{"compound": "reduced-density amorphous InGaZnO₄ (ρ = 5.24 g cm⁻³)", "system": "O atom (bonded to 2 Ga and 1 Zn at 1.83 to 1.92 Å), quenched structure 2, no defects", "method": "r2SCAN with semicore states", "remark": "such values missed their lab check; a learned potential made the glass", "C_Q (e²qQ/h) of ¹⁷O [MHz]": 5.40}